Computed values

Task: estimate the rev-vdW-DF2 result for N₂(ads) on Ru(0001) at a preadsorbed DMBD coverage of 1.3 nm⁻² (1.59 nm² cell, dmbd: 2,3-dimethylbutadiene).
Answer: net Bader charge on the adsorbate -0.32 e, work function change on adsorption 0.20 eV and highest harmonic wavenumber of the adsorbate 2068 cm-1